## rhombohedral ZnBa3Se4 (space group R-3c, #167), uniaxially strained by +1.6% along [0001]
evGW@r²SCAN results
computed smallest direct gap: 3.200 eV
median energy of the optical transitions: 6.985 eV

## monoclinic Ta3Hf2As4 (space group Cm, #8)
WC results
density of states within about 0.2 eV of the Fermi level: 0.476 states/eV per atom

## trigonal Al3Ga2InAs6 (space group P3m1, #156)
HSE06 results
mean electron effective mass: 0.17 electron masses

## tetragonal Ga3NbMn4 (space group I4/mmm, #139)
MS1 results
net magnetic moment: 1.50 μB per atom